DFT results

formula & system & theory & remark & activation energy for migration under hydrostatic strain, volume change -1.5% [eV] & activation energy for migration under hydrostatic strain, volume change +1.5% [eV] & minimum hopping barrier among orientations at ε$_{biaxial}$ = -2% in the (001) plane [eV] & minimum hopping barrier among orientations at ε$_{biaxial}$ = +2% in the (001) plane [eV] & diffusion barrier for the most favourable orientation under uniaxial [110] loading, strain -1% [eV] & diffusion barrier for the most favourable orientation under uniaxial [110] loading, strain +1% [eV] \\
\hline
ZB GaAs & interstitial Pd ($\mathrm{Pd_{i}}$) diffusion, path: the lowest for long-range travel, charge 0 & DFT-r2SCAN & a rival form or path lies close; an unconfirmed saddle; this method missed its lab check & 0.082 & 0.146 & 0.052 & 0.147 & 0.092 & 0.117 \\